A Zr atom (bonded to 1 H at 1.81 Å and 5 O at 2.06 to 2.31 Å; bonded to the added H; 1.0 Å into the amorphous ZrO2 from the interface) at interstitial H (charge -1; 0.4 Å into the amorphous SiO2 from the interface) in a stack of non-crystalline ZrO2 layer over a non-crystalline SiO2 underlayer was studied in PBEsol ΔSCF on HSE06 geometries (remark: atoms' shifts narrowly missed their lab check; one small model of the interface; includes a wider rearrangement of the stack), where its Zr 3d binding energy shift with respect to the same atom without the defect equals -0.48 eV, its initial-state component of the Zr 3d CLS vs. the same atom in the defect-free cell equals -0.40 eV and its screening part of the defect-induced Zr 3d core-level shift (same atom, with vs. without the defect) equals -0.08 eV.
A Sc–vacancy defect pair (ScZr–VO) in monoclinic ZrO2 in P21/c (charge +1, on the O site with 3 Zr at 2.05 to 2.16 Å, atom: Zr with 6 O at 2.03 to 2.16 Å, 2.3 Å from the defect) was studied in HSE06 ΔSCF on r2SCAN geometries (remark: such values missed their lab check, which had only other elements), where its ΔBE(Zr 3d) vs. defect-free bulk equals 0.36 eV.
Within HSE06 ΔSCF on r2SCAN geometries, a Zr–Zr defect pair (ZrSc–ZrSc) in cubic Sc2O3 (charge 0, on the Sc site with 6 O at 2.08 to 2.16 Å, atom: Zr with 6 O at 2.07 to 2.31 Å, part of the defect) (remark: such values missed their lab check, which had only other elements) is found to have a Zr 3d XPS chemical shift vs. Zr on the Sc site (q = +1) of -1.78 eV.
A Zr atom (bonded to 8 O at 2.10 to 2.53 Å; bonded to the added O; 2.9 Å into the monoclinic ZrO2(010) from the electrode's outer plane) at interstitial O (2.5 Å into the monoclinic ZrO2(010) from the electrode's outer plane) in a stack of m-ZrO2(010) with TiN(001) top and bottom electrodes and 5.5 additional O atoms per nm² was studied in LAK ΔSCF on r2SCAN geometries (remark: atoms' shifts narrowly missed their lab check; one small model of the interface; includes a wider rearrangement of the stack; atoms move off their sites; without the defect, a final state screened by an electron from the metal, up to 1 eV under the poorly screened one; a final state screened by an electron from the metal, up to 1 eV under the poorly screened one), where its Zr 3d binding energy shift with respect to the same atom without the defect equals -0.05 eV.